Within r2SCAN+U, Sr₂CoMoO₆ (space group #225) is found to have a zz component of the O electric-field-gradient tensor in its principal axis system of 2.02 ×10²¹ V/m², a (V<sub>xx</sub> − V<sub>yy</sub>)/V<sub>zz</sub> at the O site of 0.13, a magnitude of the O quadrupole coupling constant of 1.25 MHz and a highest-frequency O NQR line of 0.373 MHz. B<sub>2</sub>KO<sub>6</sub>U (space group R-3) was studied in r2SCAN+U, where its zz component of the K electric-field-gradient tensor in its principal axis system equals -0.28 ×10²¹ V/m², its (V<sub>xx</sub> − V<sub>yy</sub>)/V<sub>zz</sub> at the K site equals 0.00, its magnitude of the K quadrupole coupling constant equals 0.408 MHz, its highest-frequency K NQR line equals 0.204 MHz, its zz component of the B electric-field-gradient tensor in its principal axis system equals 2.64 ×10²¹ V/m² and its (V<sub>xx</sub> − V<sub>yy</sub>)/V<sub>zz</sub> at the B site equals 0.00.